Calculated properties

formula  space group  functional  La-projected ⟨ω_ph⟩ [1/cm]  Ga-projected ⟨ω_ph⟩ [1/cm]
LaGa2  P6/mmm, no. 191  r2SCAN  98  143